Relaxed structures from a DFT study of In at the coincidence interface of Cu(111) with two sheets of graphene

They can include metastable forms and reference structures, such as a clean host or a free molecule. Learned potentials proposed many of the starting structures, and made any amorphous part.

A slab (C52Cu84In), relaxed in r2SCAN+rVV10 with the first 38 atoms held:
137
Lattice="7.5521 4.3602 0 -7.5521 4.3602 0 0 0 31.86" pbc="T T F"
C -0.976 0.972 9.832
C 1.734 1.643 9.83
C 3.09 1.979 9.83
C -0.589 2.314 9.825
C 0.766 2.649 9.824
C -2.912 2.985 9.829
C -1.557 3.321 9.824
C 3.477 3.32 9.829
C -5.236 3.655 9.83
C 4.833 3.656 9.832
C -3.881 3.991 9.83
C 1.154 3.991 9.818
C 2.509 4.326 9.824
C -6.204 4.662 9.83
C -1.17 4.662 9.818
C 0.186 4.997 9.815
C 5.22 4.997 9.832
C -3.493 5.333 9.83
C -2.138 5.668 9.824
C 2.897 5.668 9.825
C 4.252 6.003 9.832
C 0.573 6.339 9.818
C 1.929 6.674 9.824
C -1.75 7.01 9.825
C -0.395 7.345 9.824
C -0.008 8.686 9.829
Cu -1.072 1.363 13.087
Cu 1.446 1.365 13.088
Cu -4.851 3.544 13.088
Cu -2.331 3.541 13.09
Cu 0.188 3.544 13.093
Cu 2.705 3.545 13.09
Cu 5.219 3.543 13.087
Cu -3.59 5.722 13.088
Cu -1.074 5.722 13.093
Cu 1.443 5.726 13.093
Cu 3.962 5.725 13.087
Cu 0.183 7.905 13.09
In 2.782 5.722 4.111
C -1.081 1.037 6.495
C 0.272 1.373 6.493
C -2.044 2.044 6.495
C 2.984 2.043 6.495
C -4.372 2.722 6.491
C 0.658 2.714 6.495
C 2.012 3.043 6.496
C -1.662 3.386 6.491
C -0.31 3.72 6.491
C 4.731 3.715 6.496
C -3.984 4.063 6.495
C 6.083 4.055 6.495
C -2.631 4.392 6.492
C 2.4 4.385 6.493
C -6.311 4.73 6.495
C 3.763 4.72 6.492
C -4.956 5.064 6.494
C 0.071 5.062 6.492
C 1.426 5.397 6.491
C -2.245 5.733 6.491
C -0.892 6.069 6.491
C 4.154 6.07 6.493
C -3.213 6.737 6.493
C 1.817 6.746 6.493
C -0.503 7.411 6.494
C 0.849 7.752 6.496
Cu 0.185 0.638 15.126
Cu -3.592 2.817 15.126
Cu -1.074 2.816 15.127
Cu 1.445 2.817 15.128
Cu 3.962 2.816 15.126
Cu -4.85 4.997 15.126
Cu -2.333 4.996 15.128
Cu 0.185 4.997 15.13
Cu 2.703 4.997 15.127
Cu 5.22 4.997 15.125
Cu -1.074 7.177 15.127
Cu 1.443 7.178 15.128
Cu -2.328 2.093 17.177
Cu 0.19 2.093 17.178
Cu 2.708 2.093 17.178
Cu -6.104 4.274 17.178
Cu -3.586 4.273 17.178
Cu -1.069 4.273 17.179
Cu 1.449 4.273 17.179
Cu 3.966 4.273 17.177
Cu 6.483 4.274 17.177
Cu -2.327 6.453 17.178
Cu 0.19 6.454 17.179
Cu 2.707 6.453 17.178
Cu -1.07 1.366 19.234
Cu 1.448 1.366 19.235
Cu -4.846 3.546 19.235
Cu -2.328 3.546 19.235
Cu 0.189 3.546 19.235
Cu 2.707 3.546 19.235
Cu 5.224 3.546 19.234
Cu -3.587 5.726 19.235
Cu -1.069 5.726 19.235
Cu 1.448 5.726 19.235
Cu 3.965 5.726 19.234
Cu 0.189 7.907 19.235
Cu 0.189 0.639 21.292
Cu -3.587 2.819 21.292
Cu -1.069 2.82 21.292
Cu 1.448 2.82 21.292
Cu 3.965 2.82 21.292
Cu -4.845 5 21.292
Cu -2.328 5 21.292
Cu 0.189 5 21.292
Cu 2.707 5 21.292
Cu 5.224 5 21.292
Cu -1.069 7.18 21.292
Cu 1.448 7.18 21.292
Cu -2.323 2.096 23.343
Cu 0.194 2.096 23.343
Cu 2.712 2.096 23.343
Cu -6.099 4.276 23.343
Cu -3.582 4.276 23.343
Cu -1.065 4.276 23.343
Cu 1.453 4.276 23.343
Cu 3.97 4.276 23.343
Cu 6.488 4.276 23.343
Cu -2.323 6.456 23.343
Cu 0.194 6.456 23.343
Cu 2.711 6.456 23.343
Cu -1.065 1.368 25.382
Cu 1.452 1.368 25.382
Cu -4.842 3.549 25.382
Cu -2.324 3.549 25.382
Cu 0.193 3.548 25.382
Cu 2.711 3.549 25.382
Cu 5.228 3.549 25.382
Cu -3.583 5.729 25.382
Cu -1.065 5.729 25.382
Cu 1.452 5.729 25.382
Cu 3.969 5.729 25.382
Cu 0.193 7.909 25.382

A slab (C52Cu84), relaxed in r2SCAN+rVV10 with the first 38 atoms held:
136
Lattice="7.5521 4.3602 0 -7.5521 4.3602 0 0 0 31.86" pbc="T T F"
C -0.976 0.972 9.832
C 1.734 1.643 9.83
C 3.09 1.979 9.83
C -0.589 2.314 9.825
C 0.766 2.649 9.824
C -2.912 2.985 9.829
C -1.557 3.321 9.824
C 3.477 3.32 9.829
C -5.236 3.655 9.83
C 4.833 3.656 9.832
C -3.881 3.991 9.83
C 1.154 3.991 9.818
C 2.509 4.326 9.824
C -6.204 4.662 9.83
C -1.17 4.662 9.818
C 0.186 4.997 9.815
C 5.22 4.997 9.832
C -3.493 5.333 9.83
C -2.138 5.668 9.824
C 2.897 5.668 9.825
C 4.252 6.003 9.832
C 0.573 6.339 9.818
C 1.929 6.674 9.824
C -1.75 7.01 9.825
C -0.395 7.345 9.824
C -0.008 8.686 9.829
Cu -1.072 1.363 13.087
Cu 1.446 1.365 13.088
Cu -4.851 3.544 13.088
Cu -2.331 3.541 13.09
Cu 0.188 3.544 13.093
Cu 2.705 3.545 13.09
Cu 5.219 3.543 13.087
Cu -3.59 5.722 13.088
Cu -1.074 5.722 13.093
Cu 1.443 5.726 13.093
Cu 3.962 5.725 13.087
Cu 0.183 7.905 13.09
C -0.969 0.961 6.471
C 0.386 1.297 6.471
C -1.937 1.968 6.471
C 3.098 1.968 6.471
C -4.261 2.639 6.471
C 0.774 2.638 6.47
C 2.129 2.974 6.47
C -1.55 3.309 6.47
C -0.194 3.645 6.469
C 4.84 3.645 6.471
C -3.874 3.98 6.471
C 6.196 3.98 6.471
C -2.518 4.316 6.47
C 2.516 4.315 6.47
C -6.197 4.651 6.471
C 3.872 4.651 6.471
C -4.842 4.986 6.471
C 0.193 4.986 6.469
C 1.548 5.322 6.469
C -2.131 5.657 6.47
C -0.775 5.993 6.469
C 4.259 5.992 6.471
C -3.099 6.663 6.471
C 1.936 6.663 6.47
C -0.388 7.334 6.47
C 0.967 7.67 6.47
Cu 0.185 0.635 15.125
Cu -3.592 2.814 15.125
Cu -1.074 2.814 15.126
Cu 1.445 2.814 15.127
Cu 3.962 2.814 15.125
Cu -4.85 4.994 15.125
Cu -2.333 4.993 15.127
Cu 0.185 4.994 15.129
Cu 2.703 4.994 15.126
Cu 5.22 4.994 15.124
Cu -1.074 7.175 15.127
Cu 1.443 7.176 15.127
Cu -2.327 2.089 17.176
Cu 0.19 2.089 17.177
Cu 2.708 2.089 17.177
Cu -6.103 4.269 17.177
Cu -3.586 4.268 17.177
Cu -1.069 4.268 17.177
Cu 1.449 4.269 17.177
Cu 3.967 4.269 17.176
Cu 6.484 4.269 17.176
Cu -2.327 6.449 17.177
Cu 0.19 6.449 17.177
Cu 2.707 6.449 17.177
Cu -1.069 1.36 19.233
Cu 1.448 1.36 19.233
Cu -4.845 3.54 19.233
Cu -2.328 3.54 19.233
Cu 0.19 3.54 19.233
Cu 2.707 3.54 19.233
Cu 5.224 3.54 19.233
Cu -3.586 5.72 19.233
Cu -1.069 5.72 19.233
Cu 1.448 5.72 19.234
Cu 3.966 5.72 19.233
Cu 0.189 7.901 19.233
Cu 0.19 0.632 21.29
Cu -3.586 2.812 21.29
Cu -1.069 2.812 21.29
Cu 1.449 2.812 21.29
Cu 3.966 2.812 21.29
Cu -4.845 4.992 21.29
Cu -2.328 4.992 21.29
Cu 0.19 4.992 21.291
Cu 2.707 4.992 21.29
Cu 5.225 4.992 21.29
Cu -1.069 7.172 21.29
Cu 1.448 7.172 21.29
Cu -2.322 2.087 23.341
Cu 0.195 2.087 23.341
Cu 2.712 2.087 23.342
Cu -6.099 4.267 23.342
Cu -3.581 4.267 23.342
Cu -1.064 4.267 23.342
Cu 1.454 4.267 23.342
Cu 3.971 4.267 23.341
Cu 6.488 4.267 23.342
Cu -2.322 6.448 23.341
Cu 0.195 6.447 23.342
Cu 2.712 6.447 23.341
Cu -1.065 1.359 25.38
Cu 1.453 1.359 25.38
Cu -4.841 3.539 25.38
Cu -2.323 3.539 25.38
Cu 0.194 3.54 25.38
Cu 2.712 3.539 25.38
Cu 5.229 3.539 25.38
Cu -3.582 5.719 25.38
Cu -1.065 5.719 25.38
Cu 1.453 5.72 25.38
Cu 3.97 5.72 25.38
Cu 0.194 7.9 25.38

A slab (C52Cu84), relaxed in r2SCAN+rVV10 with the first 38 atoms held:
136
Lattice="7.5521 4.3602 0 -7.5521 4.3602 0 0 0 31.86" pbc="T T F"
C -0.976 0.972 9.832
C 1.734 1.643 9.83
C 3.09 1.979 9.83
C -0.589 2.314 9.825
C 0.766 2.649 9.824
C -2.912 2.985 9.829
C -1.557 3.321 9.824
C 3.477 3.32 9.829
C -5.236 3.655 9.83
C 4.833 3.656 9.832
C -3.881 3.991 9.83
C 1.154 3.991 9.818
C 2.509 4.326 9.824
C -6.204 4.662 9.83
C -1.17 4.662 9.818
C 0.186 4.997 9.815
C 5.22 4.997 9.832
C -3.493 5.333 9.83
C -2.138 5.668 9.824
C 2.897 5.668 9.825
C 4.252 6.003 9.832
C 0.573 6.339 9.818
C 1.929 6.674 9.824
C -1.75 7.01 9.825
C -0.395 7.345 9.824
C -0.008 8.686 9.829
Cu -1.072 1.363 13.087
Cu 1.446 1.365 13.088
Cu -4.851 3.544 13.088
Cu -2.331 3.541 13.09
Cu 0.188 3.544 13.093
Cu 2.705 3.545 13.09
Cu 5.219 3.543 13.087
Cu -3.59 5.722 13.088
Cu -1.074 5.722 13.093
Cu 1.443 5.726 13.093
Cu 3.962 5.725 13.087
Cu 0.183 7.905 13.09
C 0.011 0.055 6.461
C 0.398 1.397 6.461
C 1.754 1.732 6.461
C -1.925 2.068 6.461
C -0.57 2.403 6.461
C -4.249 2.739 6.461
C -2.894 3.074 6.461
C 2.141 3.074 6.46
C 3.497 3.409 6.461
C -5.217 3.745 6.461
C -0.183 3.745 6.459
C 1.173 4.08 6.459
C 6.208 4.08 6.461
C -2.506 4.416 6.46
C -1.151 4.751 6.46
C 3.884 4.751 6.461
C -4.83 5.086 6.461
C 5.239 5.086 6.462
C -3.474 5.422 6.461
C 1.56 5.422 6.46
C 2.916 5.757 6.461
C -0.763 6.093 6.46
C 0.592 6.428 6.46
C -3.087 6.763 6.461
C -1.732 7.099 6.461
C 0.979 7.769 6.461
Cu 0.185 0.638 15.126
Cu -3.592 2.816 15.126
Cu -1.074 2.816 15.127
Cu 1.444 2.817 15.127
Cu 3.961 2.816 15.126
Cu -4.85 4.997 15.126
Cu -2.333 4.996 15.127
Cu 0.185 4.997 15.13
Cu 2.703 4.997 15.127
Cu 5.22 4.997 15.124
Cu -1.074 7.177 15.127
Cu 1.443 7.178 15.127
Cu -2.328 2.093 17.177
Cu 0.19 2.093 17.178
Cu 2.708 2.093 17.177
Cu -6.104 4.274 17.177
Cu -3.587 4.273 17.177
Cu -1.069 4.273 17.178
Cu 1.449 4.273 17.178
Cu 3.966 4.273 17.176
Cu 6.483 4.274 17.176
Cu -2.327 6.453 17.177
Cu 0.189 6.454 17.178
Cu 2.707 6.453 17.177
Cu -1.07 1.366 19.234
Cu 1.448 1.366 19.234
Cu -4.846 3.546 19.234
Cu -2.329 3.546 19.234
Cu 0.189 3.546 19.235
Cu 2.706 3.546 19.234
Cu 5.224 3.546 19.233
Cu -3.587 5.726 19.234
Cu -1.07 5.726 19.235
Cu 1.447 5.726 19.235
Cu 3.964 5.726 19.234
Cu 0.189 7.907 19.234
Cu 0.189 0.64 21.292
Cu -3.588 2.819 21.291
Cu -1.07 2.819 21.292
Cu 1.447 2.819 21.293
Cu 3.965 2.819 21.291
Cu -4.846 4.999 21.291
Cu -2.328 4.999 21.292
Cu 0.189 4.999 21.293
Cu 2.706 4.999 21.292
Cu 5.223 4.999 21.291
Cu -1.07 7.18 21.291
Cu 1.447 7.18 21.291
Cu -2.324 2.095 23.343
Cu 0.193 2.096 23.344
Cu 2.711 2.095 23.343
Cu -6.1 4.276 23.343
Cu -3.582 4.275 23.343
Cu -1.065 4.275 23.344
Cu 1.452 4.275 23.344
Cu 3.969 4.275 23.342
Cu 6.487 4.276 23.342
Cu -2.323 6.455 23.343
Cu 0.193 6.456 23.343
Cu 2.71 6.455 23.343
Cu -1.066 1.368 25.382
Cu 1.451 1.368 25.382
Cu -4.842 3.548 25.381
Cu -2.325 3.548 25.382
Cu 0.192 3.548 25.385
Cu 2.71 3.548 25.382
Cu 5.227 3.548 25.381
Cu -3.583 5.728 25.381
Cu -1.066 5.728 25.382
Cu 1.451 5.728 25.382
Cu 3.968 5.728 25.381
Cu 0.192 7.909 25.381
